Calculations on C₁₃H₅Cl₄N₂S in P-1, triclinic with r2SCAN+rVV10 yield an elastic constant (C44) of 7.7 GPa, an elastic constant (C55) of 3.0 GPa, an elastic constant (C66) of 1.7 GPa, an elastic constant (C14) of 0.0 GPa, an elastic constant (C15) of 0.1 GPa and an elastic constant (C16) of 0.6 GPa.
With r2SCAN, we obtain for MnNi₄Al₃ in R-3m, rhombohedral an elastic constant (C11) of 308 GPa, an elastic constant (C12) of 121 GPa, an elastic constant (C13) of 81.9 GPa, an elastic constant (C33) of 344 GPa, an elastic constant (C44) of 56.1 GPa and an elastic constant (C14) of -55.1 GPa.
With r2SCAN, we obtain for Rh2IrZn5 in I4/mmm an elastic constant (C11) of 236 GPa, an elastic constant (C12) of 159 GPa, an elastic constant (C13) of 162 GPa, an elastic constant (C33) of 228 GPa, an elastic constant (C44) of 115 GPa and an elastic constant (C66) of 116 GPa.
With r2SCAN, we obtain for NdPtSb in P63mc an elastic constant (C11) of 185 GPa, an elastic constant (C12) of 115 GPa, an elastic constant (C13) of 62.8 GPa, an elastic constant (C33) of 96.4 GPa and an elastic constant (C44) of 44.5 GPa.
Calculations on HfRuPtAl in I-4m2, tetragonal with r2SCAN yield an elastic constant (C11) of 301 GPa, an elastic constant (C12) of 178 GPa, an elastic constant (C13) of 155 GPa, an elastic constant (C33) of 331 GPa, an elastic constant (C44) of 101 GPa and an elastic constant (C66) of 156 GPa.
Calculations on C₁₄H₁₀Cl₄ in P2₁, monoclinic with r2SCAN+rVV10 yield an elastic constant (C11) of 15.3 GPa, an elastic constant (C12) of 10.7 GPa, an elastic constant (C13) of 7.3 GPa, an elastic constant (C22) of 15.4 GPa, an elastic constant (C23) of 7.1 GPa and an elastic constant (C33) of 16.1 GPa.
Calculations on ordered BaSb₀.₅As₀.₅ in Cm, monoclinic with r2SCAN+rVV10 yield an elastic constant (C44) of 23.4 GPa, an elastic constant (C55) of 19.5 GPa, an elastic constant (C66) of 11.1 GPa, an elastic constant (C15) of 6.4 GPa, an elastic constant (C25) of -5.9 GPa and an elastic constant (C35) of 0.1 GPa.
Calculations on KTaSiS₅ in P-1, triclinic with r2SCAN yield an elastic constant (C24) of -6.2 GPa, an elastic constant (C25) of 1.3 GPa, an elastic constant (C26) of -2.6 GPa, an elastic constant (C34) of -17.3 GPa, an elastic constant (C35) of 0.2 GPa and an elastic constant (C36) of 0.2 GPa.
Calculations on Ag2Zn3Al7 in P2/m with r2SCAN yield an elastic constant (C11) of 119 GPa, an elastic constant (C12) of 60.4 GPa, an elastic constant (C13) of 66.1 GPa, an elastic constant (C22) of 123 GPa, an elastic constant (C23) of 63.9 GPa and an elastic constant (C33) of 111 GPa.
With r2SCAN, we obtain for PdGaF₆ in P-1, triclinic an elastic constant (C44) of 55.9 GPa, an elastic constant (C55) of 57.4 GPa, an elastic constant (C66) of 37.7 GPa, an elastic constant (C14) of 26.5 GPa, an elastic constant (C15) of -6.9 GPa and an elastic constant (C16) of 5.5 GPa.
Calculations on CoRu₃As₈ in P2/m, monoclinic with r2SCAN yield an elastic constant (C44) of 77.9 GPa, an elastic constant (C55) of 145 GPa, an elastic constant (C66) of 142 GPa, an elastic constant (C15) of -5.4 GPa, an elastic constant (C25) of 0.2 GPa and an elastic constant (C35) of 5.9 GPa.
Calculations on CaZr₂Zn₉ in R-3m, rhombohedral with r2SCAN yield an elastic constant (C11) of 164 GPa, an elastic constant (C12) of 60.3 GPa, an elastic constant (C13) of 54.0 GPa, an elastic constant (C33) of 170 GPa, an elastic constant (C44) of 55.9 GPa and an elastic constant (C14) of -1.9 GPa.